bare TiN(100), reaction RuCp2 → C10H9Ru* + H* (by C-H scission, on the surface's metal atoms; RuCp2 = bis(cyclopentadienyl)ruthenium) at a full inhibitor layer of butylphosphonic acid (bound by BuPO3H2 → PC4H10O3* + ½ H2; 5.6 per nm²), 1.78 nm² cell, gas at 10 Pa | transition-state theory on r2SCAN+rVV10 (remark: not checked against measurements; a surface atom is drawn up, over an unknown barrier; from a constrained structure, not a true saddle; its electronic state is in doubt; the final products' energy is unknown; with estimated vibrations) | log10(net TOF / s⁻¹) at 150 °C, without competing reactions -124.4 | log10(net TOF / s⁻¹) at 250 °C, without competing reactions -100.6 | log10(net TOF / s⁻¹) at 350 °C, without competing reactions -84.4
Ru(0001) (clean surface), reaction Ru(tmm)(CO)3 → Ru(tmm)(CO)2* + CO* (Ru(tmm)(CO)3 = tricarbonyl(trimethylenemethane)ruthenium) at a full inhibitor layer of bis(dimethylamino)dimethylsilane (bound by SiMe2(NMe2)2 → SiC6H17N2* + ½ H2; 1.9 per nm²), 1.57 nm² cell, gas at 10 Pa | transition-state theory on rev-vdW-DF2//r2SCAN+rVV10 (remark: not checked against measurements; from a constrained structure, not a true saddle; the inhibitors move aside, over an unknown barrier; the top may be a constrained point on the way into the layer; with estimated vibrations) | log10(net TOF / s⁻¹) at 150 °C, without competing reactions -15.6 | log10(net TOF / s⁻¹) at 250 °C, without competing reactions -12.9 | log10(net TOF / s⁻¹) at 350 °C, without competing reactions -11.1